[DFT (r2SCAN)] InZn₈Au₆ (No. 148): elastic tensor component C11 = 140 GPa, elastic tensor component C12 = 86.4 GPa, elastic tensor component C13 = 83.6 GPa, elastic tensor component C33 = 162 GPa, elastic tensor component C44 = 16.5 GPa, elastic tensor component C14 = 0.2 GPa
[DFT (r2SCAN)] AgIr₃La₂As₄ (No. 115): B_0 = 140 GPa
[r²SCAN+U] rutile molybdenum(IV) oxide: CIELAB lightness L* = 44, CIE 1976 a* coordinate = 15, CIELAB b* (+ yellow, − blue) = 14, CIELAB chroma C* = 20
[r²SCAN+U] Co₂YBaO₅ (No. 1): avg. Bader charge (Ba) = 1.57 e, avg. Bader charge (Y) = 2.25 e, avg. Bader charge (Co) = 1.42 e, avg. Bader charge (O) = -1.33 e